[r2SCAN meta-GGA] CaAgSn in Imm2: density of states at the Fermi level with spin-orbit coupling = 0.25 per eV per atom
[r2SCAN+rVV10] C2H7N3O3 in Pna21: bulk modulus B = 26 GPa